First-principles data

Q: What does r²SCAN+rVV10 give for monoclinic ScMg2KO4 [No. 10]?
A: The formation energy is -3.0 eV per atom.

Task: estimate the r²SCAN+rVV10 result for tetragonal AlCd2LiTe4 [No. 121].
Answer: calculated band gap 2.1 eV